Simulation summary

formula, symmetry, system, method, remark, result
antiperovskite Sc3AlN, -, -, LDA, -, computed energy gap 0.00 eV
tetragonal magnesium hafnium oxide MgHfO3, P4mm, -, r2SCAN, doubtful, formation energy -3.07 eV/atom
AlB5P6, Amm2, -, PBE+D2, -, N(E) within ~0.4 eV of EF 0.062 states/eV per atom
tetragonal rubidium tin lead iodide Rb2SnPbI6, P4/mmm, -, PBE, -, computed energy gap 0.67 eV
orthorhombic barium hafnium titanium oxide Ba3HfTi2O9, Amm2, -, SevenNet-l3i5+D3(BJ) (machine-learned potential), -, softest optical mode frequency at q = 0 (negative if unstable) 80.51 cm⁻¹
calcite-type VBO3, R-3c, +0.5% biaxial strain in the (0001) plane, PBEsol, -, N(E) within ~0.2 eV of EF 0.405 states/eV per atom; spin polarisation of the electronic states near the Fermi level 100 %; largest atomic spin magnetic moment 1.899 Bohr magnetons; ΔE vs. the undeformed cell 0.555 meV atom⁻¹; average in-plane stress (σxx + σyy)/2 (tensile > 0) 2.046 GPa
CdCl2, -, sheet, SCAN, -, electron affinity 3.77 eV
monoclinic CSi2, Cm, -, r2SCAN, -, N(E) within ~0.4 eV of EF 0.058 states/eV per atom
trigonal indium yttrium aluminum nitride InY2AlN4, P3m1, -, LDA, doubtful, hole conductivity effective mass (directional harmonic mean) 1.808 m_e
BaSb2Te4, -, two-dimensional crystal, r2SCAN, -, VBM depth below vacuum 5.48 eV
Ag3FeNi2O6, C2/m, -, PBE+U, -, net magnetization 0.58 μB per atom
half-Heusler HfNiSi, -, uniaxial [001] strain of +1.5%, RPBE, -, volume 16.6 Å^3/atom